First-principles data

When orthorhombic ordered Mg$_{0.5}$Hg$_{0.5}$O (Amm2, no. 38) is calculated with GGA-PBE, the mean density of states in a window of roughly ±0.4 eV centred on E$_{F}$ is 0.091 states/eV per atom.

When Ni9Al3C (P4/mmm) (at 6 GPa) is calculated with GGA-PBEsol, the mean density of states in a window of roughly ±0.4 eV centred on E$_{F}$ is 0.605 states/eV per atom.

When monoclinic MnAu (C2/m, no. 12) (-1.5% biaxial strain in the (100) plane) is calculated with GGA-PBE, the mean density of states in a window of roughly ±0.4 eV centred on E$_{F}$ is 0.780 states/eV per atom and the maximum local spin moment is 3.540 μ_B. In the lab, unstrained MnAu (distorted CsCl type, P4/mmm) shows an ordered moment of 3.5 μB (for Mn).

When cubic CuNi$_{4}$FeS$_{8}$ (F$\bar{4}$3m, no. 216) (+2% uniaxial strain along [111], other dimensions held) is calculated with GGA-PBE, the mean density of states in a window of roughly ±0.4 eV centred on E$_{F}$ is 0.595 states/eV per atom.

We ran LDA on VSSe (P3m1) and found that its mean density of states in a window of roughly ±0.4 eV centred on E$_{F}$ is 0.754 states/eV per atom, its spin polarisation of the electronic states near the Fermi level is -1.22 % and its maximum local spin moment is 0.183 μ_B.

When hexagonal ordered Ta$_{0.5}$Nb$_{0.5}$WTe$_{4}$ (P$\bar{6}$m2, no. 187) is calculated with rev-vdW-DF2, the mean density of states in a window of roughly ±0.4 eV centred on E$_{F}$ is 0.453 states/eV per atom.

We ran r²SCAN on monoclinic ordered Hf$_{0.875}$Zr$_{0.125}$C (C2/m, no. 12) and found that its mean density of states in a window of roughly ±0.4 eV centred on E$_{F}$ is 0.121 states/eV per atom.

When orthorhombic WRuIr$_{2}$O$_{8}$ (Cmmm, no. 65) (-1% biaxial strain in the (010) plane) is calculated with GGA-PBE, the mean density of states in a window of roughly ±0.4 eV centred on E$_{F}$ is 0.371 states/eV per atom and the direction-averaged in-plane stress σ$_{ip}$ (positive for tension) is -6.721 GPa.